According to r2SCAN, Rh3Sr2As4 [P4mm] has a lightness in the CIE L*a*b* color space of 75, a CIELAB a* of 1, a colour coordinate b* of 6 and a C*_ab of 6.